Computed values

When the mean spectrum of 32 random O atoms in amorphous InGaZnO$_4$ quenched at 3 K/ps (defect-free model, absolute energies fixed by the experimental peak of ZnO, 1 eV broadening applied) is calculated with LAK with a full core hole on r2SCAN geometries (remark: not checked against measurements; a learned potential made the glass), the O K-edge peak absorption cross section (single peak) is 0.96 Mb.